{"compound": "perfect-lattice fcc Au", "system": "stretched perpendicular to the (111) plane at 0 K, zero lateral and shear strain, smallest unit cell, which cannot slip, positive values tensile", "method": "DFT-PBEsol", "σn at ε = 0% [GPa]": 0.2, "σn at ε = 3% [GPa]": 5.7, "σn at ε = 6% [GPa]": 9.9, "σn at ε = 9% [GPa]": 12.8, "σn at ε = 12% [GPa]": 14.7, "σn at ε = 15% [GPa]": 15.7}